DFT results

According to DFT (r2SCAN), an O atom (bonded to 1 In, 1 Ga and 1 Zn; to 1 In, 2 Ga and 1 Zn without the defect; 3.22 Å from the defect) at interstitial H (charge -1; as a hydroxyl; nearest metals Zn at 2.2 Å, Zn at 2.3 Å, Ga at 2.4 Å, In at 2.7 Å and In at 3.0 Å) in InGaZnO4 in the amorphous phase (remark: not checked against measurements; a learned potential made the glass; it may ionize in a larger cell; metals trap two of the electrons, and in HSE06 such forms are almost never as stable as charge +1; includes a lasting rearrangement of the glass; without the cell's charged background, about 0.2 eV higher per unit of positive charge; with the core hole its sign may differ) has an initial-state chemical shift of the O 1s binding energy from its mean in the defect-free film of -0.40 eV and an O 1s binding energy shift without final-state effects, relative to the same atom in the absence of the defect of -0.15 eV. According to DFT (r2SCAN), an O atom (bonded to 3 In and 1 Ga; 3.43 Å from the defect) at interstitial H (charge +1; as a hydroxyl; nearest metals Ga at 2.4 Å, In at 2.6 Å, Ga at 2.9 Å, In at 3.0 Å and In at 3.2 Å) in a-InGaO (In:Ga = 1:1) (remark: not checked against measurements; a learned potential made the glass; without the cell's charged background, about 0.2 eV higher per unit of positive charge; with the core hole its sign may differ) has an initial-state chemical shift of the O 1s binding energy from its mean in the defect-free film of 0.34 eV and an O 1s binding energy shift without final-state effects, relative to the same atom in the absence of the defect of 0.23 eV.